Crystal, Space group, Theory, Heat of formation [eV/atom]
MgHf3C, Pm-3m, MS-PBEl, -0.32